DFT results

We ran DFT-PBE on GdFe4Ga2Al6 [Immm] and found that its highest magnetic moment on any atom is 7.02 μ_B, its spontaneous magnetization is 0.08 T, its abs(P(EF)) is 43 % and its E(lowest non-FM order) − E(FM) is -2 meV per magnetic atom.

We ran DFT (r2SCAN) on K2Fe2PdO5 [Imma] and found that its highest magnetic moment on any atom is 3.46 μ_B, its spontaneous magnetization is 0.00 T and its E(lowest non-FM order) − E(FM) is -361 meV per magnetic atom.